Hf (space group P63/mmc), Ga on Hf's site at the I2 stacking fault on (0001); r2SCAN meta-GGA (remark: this method missed its lab check); change in fault energy per 1% of sites, estimated for a dilute random solid solution: -19.5 mJ/m²
hexagonal CdSe (space group P63mc), substitutional Te solute on the Se site at the (0001) deformation fault (I2), charge 0; r²SCAN (VASP) (remark: not checked against measurements; no larger than its uncertainty); change in the fault energy per 1% of sites (of the Se sites, estimated for a dilute random solution): -0.1 mJ/m²